{"compound": "gold mercury indium sulfide AuHg2InS4", "space_group": "Pmn21", "method": "DFT (PBEsol)", "electron band mass [mₑ]": 0.31}
{"compound": "C16H28CuN2O2", "space_group": "C2/c", "method": "mBEEF", "computed band gap Eg [eV]": 1.45}